Computed values

At the r²SCAN level, orthorhombic Ba1 Cu1 O5 Yb2 [Pnma] (remark: in its own antiferromagnetic order) shows a magnetic moment of 0.00 μB per atom.
At the r2SCAN+U level, trirutile CoSb<sub>2</sub>O<sub>6</sub> (remark: in its own antiferromagnetic order) shows a magnetic moment of 0.00 μB per atom.
At the PBEsol level, FeSb2O4 [P42/mbc] (remark: in its own antiferromagnetic order) shows a magnetic moment of 0.00 μB per atom.
According to r2SCAN+D4, monoclinic Eu1 Ge1 K2 Se5 [P2<sub>1</sub>/c] has a magnetic moment of 0.78 μB per atom.
According to AM05, B19 TiPd [Pmma] has a magnetic moment of 0.00 μB per atom.
According to revPBE, half-Heusler GdPdBi (remark: in its own antiferromagnetic order) has a magnetic moment of 0.00 μB per atom.
According to r2SCAN0, AlB2-type CrB<sub>2</sub> has a magnetic moment of 0.79 μB per atom.
According to HSE06+D3, spinel CdCr2O4 [Fd-3m] (remark: in its own antiferromagnetic order) has a magnetic moment of 0.00 μB per atom.